DFT results

Fe2CoPt3(010) surface (Cmmm, #65) (slab thickness = 17.0 Å) was studied in DFT (r2SCAN), where its DOS near E_F (about ±0.2 eV) equals 0.610 states/eV per atom, its spin polarization P close to the Fermi level equals -53.77 % and its largest on-site spin moment equals 3.420 Bohr magnetons.
Zr6Ga2Al(10-10) surface (P-62m, #189) (slab thickness = 6.5 Å) was studied in DFT (r2SCAN), where its DOS near E_F (about ±0.2 eV) equals 1.751 states/eV per atom.
The (10-10) surface of Zr2V3Pt (P63/mmc) (8.8 Å film) was studied in DFT (r2SCAN), where its DOS near E_F (about ±0.2 eV) equals 1.167 states/eV per atom.
Within hybrid DFT (HSE06), NbAu4(101) surface (I4/mmm, #139) (slab thickness = 5.7 Å) is found to have a DOS near E_F (about ±0.2 eV) of 0.375 states/eV per atom.
Within HISS, Ni8Al (I4/mmm) is found to have a DOS near E_F (about ±0.2 eV) of 0.195 states/eV per atom, a spin polarization P close to the Fermi level of 1.45 % and a largest on-site spin moment of 0.769 Bohr magnetons.
Within hybrid DFT (HSE06), Au4Cu2Zn3(001) surface (C2/m, #12) (slab thickness = 17.7 Å) is found to have a DOS near E_F (about ±0.2 eV) of 0.230 states/eV per atom.
Within HSE12, a (001)-oriented slab of Au3Ga2Al (t_film ≈ 10 Å, surface ∥ parent {001}_tet) (remark: doubtful) is found to have a DOS near E_F (about ±0.2 eV) of 0.193 states/eV per atom.
Within DFT (r2SCAN), the (10-10) surface of Y2SiSe (R-3m) (7.0 Å film) is found to have a DOS near E_F (about ±0.2 eV) of 0.574 states/eV per atom.